compound	functional	remark	shortest V-N bond in the coordination sphere of the central atom [Å]	longest center-to-ligand V-N distance [Å]	IAO charge on the central V [e]	QTAIM charge on the central V [e]	M–M distance, where M is the central atom [Å]
gaseous [V(NHMe)4]2	PBE0-D3(BJ)	a ground state's spin is unsure	1.858	2.223	1.33	1.99	3.201